crystal & space group & case & theory & off-diagonal share of the phonon thermal conductivity at 300 K from r2SCAN Boltzmann transport with one atomic species assigned a different mass [%] & four-phonon contribution to the total scattering rate of heat-carrying phonons at 300 K with one element's mass modified (BTE, r2SCAN) [%] & phonon MFP at 50% κ$_{L}$ accumulation at 300 K from the r2SCAN BTE with the atomic mass of one element modified [nm] & κ$_{L}$ along a at 300 K (BTE, r2SCAN, one element's mass modified) [W/m-K] & phonon thermal conductivity along the b axis at T = 300 K from r²SCAN Boltzmann transport calculations with the mass of one atomic species modified [W/m-K] & lattice thermal conductivity along the c axis at 300 K (BTE, r2SCAN, one element's mass modified) [W/m-K] \\
\hline
monoclinic PbRh$_{2}$O$_{4}$ & P2$_{1}$/m, #11 & temperature: 300, mass of: Pb, mass: 40.0 & Boltzmann equation in r2SCAN, with Pb's mass set to 40 & 3.08 & 10.9 & 26.2 & 18.83 & 20.03 & 5.06 \\
MgIn2SnP4 & I-42m & temperature: 300, mass of: Mg, mass: 112.4 & Boltzmann equation in r2SCAN+rVV10, with Mg's mass set to 112.4 & 0.33 & 15.9 & 430.2 & 30.13 & 30.13 & 30.58 \\
TaOBr2 & C2/m & temperature: 300, mass of: O, mass: 4.0 & Boltzmann equation in r2SCAN+rVV10, with O's mass set to 4 & 1.00 & 11.0 & 36.6 & 1.82 & 21.70 & 14.50 \\
tetragonal Al$_{2}$GeSe & I-42d, #122 & temperature: 300, mass of: Al, mass: 9.0 & Boltzmann equation in r2SCAN, with Al's mass set to 9 & 1.00 & 8.0 & 201.0 & 34.93 & 34.93 & 30.51 \\